Calculations on Mn4WNb (P-3m1) with DFT-r2SCAN (remark: doubtful: it includes the strain energy of another functional's geometry) yield a ΔEf of 0.19 eV per atom.
Calculations on W at the Mo position (W_Mo) in ordered Ta0.5Nb0.5Mo (P4/mmm) (25% W) with DFT-r2SCAN yield a lattice constant a of 3.219 Å, a c lattice constant of 6.436 Å, an average distance from the impurity site to the 8 nearest atoms of 2.790 Å and a relative change in volume per atom of 0.218 %.
With DFT-PBEsol, we obtain for AlZnMn2 (P4/mmm) a vt (polycrystal) of 3.454 km/s and a θD from the mean sound velocity of 489.3 K.
Calculations on a (100) slab of AgLuTe2 (P-421m) (10.3 Å film) with DFT-r2SCAN yield an IP of 5.53 eV.
With PET-MAD-S 1.6 (machine-learned potential), we obtain for Se at the S position (Se_S) (site 1 of 4) in ordered In0.75Ga0.25S (P2/m) (1 in 16) a substitution energy E_sub of 0.19 eV.
With PET-OMAD-S (machine-learned potential), we obtain for a neutral Al vacancy (V_Al) (11-fold site) in Al6Pd4Ca (P-6m2) (33-atom cell, from the pure elements) a defect formation enthalpy ΔHf of 2.15 eV.
With DFT (LDA), we obtain for F at the O position (F_O) (site 2 of 2) in Cs4O5At (I4) (1 in 15) (remark: doubtful: it includes the strain energy of another functional's geometry) a substitution energy E_sub of -3.46 eV.
With DFT-r2SCAN, we obtain for Li at the As position (Li_As) (4-fold site) in Cd2GeAs4 (Pnma) (1 in 16) a substitution energy E_sub of 0.60 eV.
With MACE-MPA-0 (machine-learned potential), we obtain for a (100) slab of GaIn2As2Sb (I-4m2) (10.7 Å film) a surface energy σ of 0.45 J/m^2.
Calculations on Ga4Zn3NiSr2 (C222) with N12 yield an electronic DOS in a window of about ±0.4 eV centered on the Fermi energy of 0.477 states/eV per atom.
Calculations on Bi at the Pd position (Bi_Pd) (site 2 of 2) in TiAl3-type InPd3 (1 in 24) with DFT-PBEsol (remark: doubtful) yield a substitution energy E_sub of 1.07 eV.
With DFT-HSE06, we obtain for a (010) slab of ordered Ga0.75Al0.25As0.5Sb0.5 (Cm) (6.3 Å film) a theoretical band-gap energy of 0.67 eV.